According to optB88-vdW, Sc3InN4 (space group Pmmm) has a calculated lowest direct band-gap energy E_dir of 0.765 eV.
According to r2SCAN+rVV10, Pt2Co4AlGa5 (space group I4/mmm) has an average volume per atom of 12.4 Å³ per atom.
At the r²SCAN level, MnInGaTe4 (space group I-4) (remark: not the ground state) shows a formation enthalpy of -0.49 eV per atom.
At the HISS level, VPd2Ag (space group P4/mmm) shows a N(E) within ~0.2 eV of E_F of 0.515 states/eV per atom and an average electron speed at the Fermi level of 6.316 10⁵ m/s.